At the r2SCAN-D4//ωB97X-D3(BJ) level, gaseous W(CO)5(PH3) (name: pentacarbonyl(phosphine)tungsten) (remark: not checked against measurements) shows an IP_vert of 8.12 eV, an AIE of 8.07 eV and a vertical EA of 0.52 eV.

According to r2SCAN on r2SCAN+rVV10 geometries, the reaction Si-O + H2 → Si-H + H-O of one molecule with one Si-O bond in amorphous SiO2 (at one 1.65 Å bond picked for a low transition state, with the attacked Si bonded to 4 O, and the leaving O to 2 Si at an angle of 157° to the bond) (remark: not checked against measurements; a learned potential made the glass) has an E(pre-reaction complex) − E(empty glass) − E(free molecule) of 0.18 eV.

According to rev-vdW-DF2//r2SCAN+rVV10, the reaction [C2H3O2]* + HfCl4 → Cl* + [C2H3O2]HfCl3 at a full inhibitor layer of acetic acid (bound by AcOH + OH* → C2H3O2* + H2O; 3.4 per nm²) on amorphous WO3 with 4.1 OH per nm² (a model of tungsten's native oxide) (1.46 nm² cell) (remark: not checked against measurements; one patch of a glass that a learned potential made) has a reaction energy from the separated reactants to the adsorbed products of -0.69 eV and a reaction energy between isolated reactants and isolated products of -0.04 eV.

According to r2SCAN meta-GGA, an extra Ge atom in amorphous Si3N4 (charge 0, mean over cells' lowest sites) (remark: not checked against measurements; a learned potential made the glass; the guest binds to a flaw of the glass in some cells) has a heat of solution relative to bulk Ge of 2.05 eV and a formation energy with μ_Ge set to the energy of an isolated Ge atom of -1.82 eV.

According to r2SCAN on r2SCAN+rVV10 geometries, an N atom (in C11H24HfN3, which has no bond to the surface; bonded to H, 2 C and Hf) of reacted HfCp(NMe2)3 (turned into C11H24HfN3 (with H from the slab, with no bond to the surface)) on ruthenium (0001) bearing a complete H adlayer in the fcc positions (surface coverage 0.99 nm⁻²) (remark: other products may be lower) has a N Bader charge (ground state) of -1.23 e.

According to DFT (PBEsol), a single Rh adatom on bare GaAs(110) (remark: the same calculation in r2SCAN+rVV10 missed its lab check on barriers; it lies within the top layers, so is no ordinary adatom) has a hopping diffusion barrier E_hop along the lowest-barrier direction of 1.010 eV and an adatom migration barrier for hopping in the second most favorable direction of 2.138 eV.

According to HSE06 on r2SCAN+rVV10 geometries, a free-standing (010) slab of monoclinic (P21/c) Hf0.5Zr0.5O2 with 6 cation layers (ordering: alternating Hf/Zr planes, surface substitution: O → 2 Cl, substitutions per face per cell: 1, cell area: 27 Å²) (remark: not checked against measurements; the k-mesh can miss a band edge) has an ionization energy of the surface with the higher vacuum level of 8.46 eV, an ionization energy of the surface with the lower vacuum level of 7.99 eV, an electron affinity (EA) at the higher-vacuum-level face of 3.94 eV, an EA (lower-vacuum-level face) of 3.47 eV and a calculated band gap (counting any surface states) of 4.52 eV.

According to r2SCAN-D4//ωB97X-D3(BJ), the ionizing collision of an electron with a free (COF)2 molecule producing CFCFO + O⁺ + 2e (parent molecule: oxalyl fluoride) (remark: a ground state's spin is unsure) has a thermochemical threshold E_th(0 K) of 21.55 eV.

According to HSE06 hybrid DFT, an O vacancy with added F near the interface of amorphous HfO2 on amorphous InGaZnO4 (1.0 Å into the amorphous InGaZnO4 from interface 1) (remark: one site in one model) has a total spin moment in charge state 0 of 1 μB, a distance from the F atom to its nearest bonded neighbor, Hf, in the 0 charge state of 2.066 Å, an IAO partial charge on F (charge state 0) of -0.55 e and a maximum on-site spin moment from Hirshfeld partitioning, on In, charge state 0 of 0.37 μB.

At the r2SCAN+rVV10 level, the removal of one surface atom as AlO(g) on O/RuAl(110) with 1.0 O atoms nm⁻² adsorbed on the originally clean surface (cell area 1.00 nm²) (remark: not checked against measurements; an upper bound; r2SCAN+rVV10's magnetism here may be an artefact) shows an energy cost of removal at the easiest site found, with any ligands abstracted from the surface of 7.47 eV.

According to RPBE on rescaled r2SCAN geometries, the B-B pair (interstitial B) in Cu (Fm-3m) (108-site supercell, 4.29 Å apart, sharing no host neighbours, each B beside 6 Cu) (remark: not checked against measurements; the lone B has another site of nearly the same energy; the interaction reaches far, so further shells and periodic images may matter; may not be converged with the k-mesh) has a pair binding energy (positive when binding is favorable) of 0.083 eV.

According to DFT (PBEsol), scandium-doped wurtzite GaN (41.7% of cation sites) with dopants filling consecutive basal planes in turn (σ = 0, Ga28Sc20N48 supercell) (remark: not checked against measurements) has a longitudinal wave velocity along the c axis at constant electric displacement of 7.33 km/s.